TaCo2 (Fd-3m) by mBEEF -> N(E) within ~0.4 eV of EF 0.937 states/eV per atom, spin polarization ratio near the Fermi energy 14.86 %, largest atomic spin magnetic moment 1.312 μ_B
cubic BaMoO3 by rev-vdW-DF2 -> N(E) within ~0.4 eV of EF 0.407 states/eV per atom
triclinic IrRh2Al8 (P1), neutral rhodium antisite on the aluminum site (Rh(Al)) (site 2 of 8), supercell of 33 atoms by HSE06 -> N(E) within ~0.4 eV of EF 0.241 states/eV per atom
monoclinic Pd4CuIn (C2/m), neutral copper monovacancy (V(Cu)), supercell of 36 atoms by r²SCAN -> N(E) within ~0.4 eV of EF 0.540 states/eV per atom
rhombohedral ordered Ge0.75Si0.25 (R-3), arsenic substitutional on silicon (As(Si)), 1 out of 16 by HSE12 -> N(E) within ~0.4 eV of EF 0.128 states/eV per atom
trigonal Mg3RuZn8 (P3m1), neutral zinc monovacancy (V(Zn)) (site 1 of 4), supercell of 36 atoms by HSE12s -> N(E) within ~0.4 eV of EF 0.219 states/eV per atom
ZrTiFe2H2 (C2/m) by r²SCAN (remark: doubtful: the cells may be in different spin or electronic states, so their differences needn't come from the stated change) -> N(E) within ~0.4 eV of EF 0.577 states/eV per atom, Voigt–Reuss–Hill shear modulus 77.23 GPa, VRH Young's modulus 202.6 GPa, alloy formation enthalpy from the Pmma parent compounds TiFeH and ZrFeH 92.02 meV/atom
hexagonal MgTi4InC2 (P-6m2) by WC -> N(E) within ~0.4 eV of EF 0.612 states/eV per atom
monoclinic La3Ir7Rh2 (C2/m) by PBEsol -> N(E) within ~0.4 eV of EF 0.890 states/eV per atom
tetragonal Mg3Pt12Ag (P4/mmm) by vdW-DF3-opt2 -> N(E) within ~0.4 eV of EF 0.784 states/eV per atom
ZrTi2MoN2 (P2/m), neutral H interstitial, 24-atom cell by LDA -> N(E) within ~0.4 eV of EF 0.477 states/eV per atom
Sc5Si3 (P63/mcm), Zr substituting for Sc (8-fold site), 1 in 30 by PBEsol -> N(E) within ~0.4 eV of EF 0.713 states/eV per atom
tetragonal TiCo2Al3 (P4/mmm), germanium substitutional on aluminum (Ge(Al)) (8-fold site), 1 out of 12 by r²SCAN -> N(E) within ~0.4 eV of EF 0.568 states/eV per atom
monoclinic Au5Cu7 (C2/m), neutral gold monovacancy (V(Au)) (next to 2 Au and 10 Cu), supercell of 36 atoms by BEEF-vdW -> N(E) within ~0.4 eV of EF 0.297 states/eV per atom
monoclinic Au5Cu4Ga2 (C2/m) by PBEsol -> N(E) within ~0.4 eV of EF 0.285 states/eV per atom
tetragonal U2Fe2Sn (P4/mbm), indium substitutional on tin (In(Sn)), 16.7% In substitution by PBEsol (remark: doubtful: the average over energy may be far from the value at the Fermi level itself, and can even change the other way) -> N(E) within ~0.4 eV of EF 1.358 states/eV per atom
trigonal Hf5ZrC6 (P-3m1), neutral hafnium monovacancy (V(Hf)) (site 1 of 3), supercell of 36 atoms by rMS-RPBEl -> N(E) within ~0.4 eV of EF 0.280 states/eV per atom
ScNiCu (I4mm), Pt substituting for Cu, 1 in 9 by r²SCAN -> N(E) within ~0.4 eV of EF 0.685 states/eV per atom
InAl2NAs2 (Cm) by MS-B86bl -> N(E) within ~0.4 eV of EF 0.068 states/eV per atom
orthorhombic ScHfPt (Pnma), iron substitutional on platinum (Fe(Pt)), 1 out of 8 by PBEsol -> N(E) within ~0.4 eV of EF 0.781 states/eV per atom
trigonal TaSn2S3Se3 (P3m1), tellurium substitutional on selenium (Te(Se)) (site 1 of 3), 1 out of 12 by HSEsol -> N(E) within ~0.4 eV of EF 0.205 states/eV per atom
tetragonal Ta8Pt (I4/mmm) by r2SCAN+SOC -> N(E) within ~0.4 eV of EF 0.817 states/eV per atom
D024 TiPt3, lanthanum substitutional on titanium (La(Ti)) (site 2 of 2), 1 out of 8 by HSE06 -> N(E) within ~0.4 eV of EF 0.293 states/eV per atom
tetragonal ScHfRhZn (P4mm), indium substitutional on zinc (In(Zn)), 1 out of 8 by HSE06 (remark: doubtful: the cells may differ in a second way, such as a distortion that only some of them made, so their differences needn't come from the stated change) -> N(E) within ~0.4 eV of EF 0.441 states/eV per atom